Crystal, Symmetry, Method, Remark, Result
MnNi5Pd2, "Immm, No. 71", GGA-PBE, -, largest atom-resolved magnetic moment 3.55 Bohr magnetons; saturation magnetization 0.91 T; magnitude of the spin polarisation of the Fermi-level density of states 69 %; min(E_non-FM) − EFM 36 meV per magnetic atom
Nb2VS4, Cc, r2SCAN+rVV10, -, largest atom-resolved magnetic moment 2.20 Bohr magnetons; saturation magnetization 0.00 T; min(E_non-FM) − EFM -89.5 meV per magnetic atom
Cs3F9Fe2, "P63/mmc, No. 194", r2SCAN+U, the magnetic order is undecided, largest atom-resolved magnetic moment 3.97 Bohr magnetons; saturation magnetization 0.42 T; min(E_non-FM) − EFM 0.0 meV per magnetic atom
Co2K2O9W2, "I4/mmm, No. 139", r²SCAN, -, largest atom-resolved magnetic moment 2.42 Bohr magnetons; saturation magnetization 0.00 T; magnitude of the spin polarisation of the Fermi-level density of states 0.0 %